In-Ga-Zn oxide (amorphous, 3:2:1 metal atomic ratio), 36 In atoms, quenched, defect-free, sample ID 5 / LAK on r2SCAN geometries (remark: such values missed their lab check, which had only other elements; a learned potential made the glass) / mean absolute C_Q(¹¹⁵In) (all sites): 218 MHz / magnitude of the ¹¹⁵In quadrupole coupling constant C_Q averaged over the 3 atoms with 4 O nearest neighbors: 255 MHz / magnitude of the ¹¹⁵In quadrupole coupling constant C_Q averaged over the 7 atoms with 5 O nearest neighbors: 261 MHz / magnitude of the ¹¹⁵In quadrupole coupling constant C_Q averaged over the 26 atoms with 6 O nearest neighbors: 202 MHz
clean (-111) face of HfO2 in the monoclinic phase, surface Hf atom (bonded to 6 O, and to N of the adsorbate; 0.8 Å below the adsorbate-free surface's top heavy atom) beside intact adsorbed SiH3(NiPr2), surface concentration Γ = 0.76 nm⁻² / HSE06 ΔSCF on r2SCAN+rVV10 geometries (remark: its lab check passed, but had no case like this; at best metastable, as a reacted form is lower; less sure for a transition metal in a compound) / Hf 4f7/2 core-level shift with respect to the substrate line: -0.01 eV
Si dangling bond (backed by two O and one Si) with added S near the interface of SiO2 on Si0.75Ge0.25(110) strained to Si, depth in a-SiO2 = 1.4 Å, relative to interface 1 / r2SCAN (remark: one site in one model; one charge is only metastable; a lower structure may be missing; the passivant also bonds to other atoms; the same calculation in HSE06 missed its lab check) / Fermi level position above the Si0.75Ge0.25 VBM where the stable charge state changes between +1 and 0: -0.19 eV / Fermi level position above the Si0.75Ge0.25 VBM where the stable charge state changes between +1 and -1: -0.38 eV / Fermi level position above the Si0.75Ge0.25 VBM where the stable charge state changes between 0 and -1: -0.56 eV
TiC (Fm-3m), Ar trapped at a vacancy of Ti, Ar next to 5 Ti and 9 C, host C displaced off the lattice sites, including the vacancy's formation, Ar taken from Ar gas, removed Ti referred to the pure element / r2SCAN+rVV10 on rescaled r2SCAN geometries (remark: not checked against measurements) / E_sol (no ZPE): 11.20 eV / dissolution energy with r2SCAN zero-point correction: 11.25 eV
In-Ga-Zn oxide (amorphous, 1:4:1 metal atomic ratio), Ga atom (bonded to 4 O; 3.87 Å from the defect) at interstitial H (charge -1; as H on metal; nearest metals Ga at 1.7 Å, Ga at 1.8 Å, Ga at 2.7 Å, Ga at 2.9 Å and Zn at 3.2 Å) / r2SCAN (remark: such values missed their lab check; a learned potential made the glass; usually not the lowest form at this charge) / ⁷¹Ga quadrupole coupling C_Q (eQV_zz/h): -8.6 MHz / EFG asymmetry parameter η: 0.73
AlTi (P4/mmm, No. 123), L1₀, (111)[1-10] shear, other stresses relaxed / r2SCAN (remark: run without spin, though a magnetic state lies lower at the highest stress) / true stress in shear at 1.4% strain: 0.86 GPa / true stress in shear at 3.5% strain: 2.04 GPa / true stress in shear at 7% strain: 3.77 GPa / true stress in shear at 10.5% strain: 5.45 GPa / true stress in shear at 14% strain: 6.93 GPa / true stress in shear at 17.5% strain: 7.93 GPa
rutile TiO2 codoped with 2 Y_Ti and 1 W_Ti per 16 f.u., lowest-energy configuration in the search, zero-stress geometry, symmetry P1, a ≤ b along the parent rutile axes / r2SCAN+rVV10 (remark: not checked against measurements; the rutile cell can't hold a distortion that may lower it; undoped rutile TiO2 comes out much too soft; includes local shifts around the defects) / average polar displacement of Ti along a: 0.018 angstrom / avg. Ti polar shift ∥ b: 0.008 angstrom / mean polar displacement Δ_Ti along c: 0.076 angstrom
Ga vacancy with added 2 H near the interface of Si3N4 on the polar faces of Al0.25Ga0.75N, cation-polar (0001) Al0.25Ga0.75N/Si3N4 interface #1, site 3.2 Å into Al0.25Ga0.75N / r2SCAN (remark: one site in one model; not checked against measurements) / defect passivation energy with a reservoir of H2 molecules and a mid-gap Fermi level in Al0.25Ga0.75N (negative for an exothermic reaction): -4.85 eV
atomic Ru adsorbed on Al/Ru-terminated RuAl(110) / rev-vdW-DF2 / shortest bond between an Ru atom of the adsorbate and an Ru atom of the surface: 2.33 angstrom / shortest adsorbate-to-substrate Ru–Al bond distance: 2.60 angstrom
VN (P-6m2), Ga migration by the vacancy mechanism, on V's site, paired with a vacancy of V / PBEsol on r2SCAN geometries (remark: not checked against measurements; a structure wasn't relaxed in its final electronic state) / solute–vacancy binding enthalpy at 0 K (positive when the pair is bound): 0.53 eV
antipolar Pbca phase of ZrO2 with K substituted on 6.25% of the cation sites and 4.69% of the O sites vacant for charge compensation, zero stress, one Zr30K2O61 special quasirandom structure (SQS) / r2SCAN+rVV10 / average Bader charge of K: 0.82 e / average Bader charge of Zr: 2.67 e / average Bader charge of O: -1.34 e
ordered Mg0.5Zn0.5Se (P-4m2, No. 115), P atom occupying a Mg lattice site, ordered phase of the alloy, optimal growth conditions for incorporation, chemical potentials of 0 eV (P) and -2.6 eV (Mg) relative to their elemental references / r2SCAN+rVV10 with HSE06 band edges (remark: not checked against measurements) / defect formation energy at the valence band maximum (q = +2): -0.02 eV / defect formation energy at the valence band maximum (q = +1): 0.62 eV / defect formation energy at the valence band maximum (q = 0): 2.38 eV / defect formation energy at the valence band maximum (q = -1): 4.80 eV / defect formation enthalpy with the Fermi energy at midgap: 2.09 eV
amorphous Ga-Zn mixed oxide with a molar Ga-to-Zn ratio of 2:1, Ga atom (bonded to 4 O at 1.81 to 1.86 Å), quenched, defect-free, sample ID 7 / r2SCAN with semicore states (remark: such values missed their lab check; a learned potential made the glass; the sign means little, as η is near 1) / ⁷¹Ga quadrupole coupling C_Q (eQV_zz/h): -11.8 MHz
bare InP(110), F atom (in F3S, which has no bond to the surface; bonded to S; F-S 1.53 Å) of reacted SF6 (split into F3S (with no bond to the surface), 2 × F (on In) and F (on P)), coverage 0.68 per nm² / r2SCAN ΔSCF on r2SCAN+rVV10 geometries (remark: not checked against measurements; other products may be lower) / initial-state contribution to the F 1s core-level shift relative to F bonded to S in gas-phase SF6: 0.84 eV
amorphous In-Ga-Zn oxide (In:Ga:Zn = 3:1:1), O atom (bonded to 1 In, 1 Ga and 2 Zn; 2.56 Å from the defect) at an O vacancy holding one H (charge -1; as H on metal; the missing O was bonded to 2 In and 2 Zn; nearest metals Zn at 1.9 Å, In at 2.2 Å, In at 2.3 Å, Zn at 2.3 Å and Zn at 3.0 Å) / r2SCAN (remark: such values missed their lab check; a learned potential made the glass; it may ionize in a larger cell; metals trap two of the electrons, and in HSE06 such forms are almost never as stable as charge +1) / ¹⁷O quadrupole coupling constant (C_Q): 2.94 MHz / EFG asymmetry parameter η: 0.48
amorphous Ga-Zn mixed oxide with a molar Ga-to-Zn ratio of 1:5, O atom (bonded to 1 Ga and 3 Zn; 2.82 Å from the defect) at interstitial H (charge -1; as H on metal; nearest metals Zn at 1.6 Å, Zn at 1.7 Å, Zn at 2.5 Å, Zn at 3.0 Å and Ga at 3.0 Å) / r2SCAN (remark: not checked against measurements; a learned potential made the glass; usually not the lowest form at this charge; includes a lasting rearrangement of the glass; without the cell's charged background, about 0.2 eV higher per unit of positive charge; with the core hole its sign may differ) / O 1s XPS binding energy shift (initial-state approximation) referenced to the mean of all O sites in the defect-free film: 0.27 eV / O 1s binding energy shift in the initial-state approximation, relative to the same atom without the defect: 0.39 eV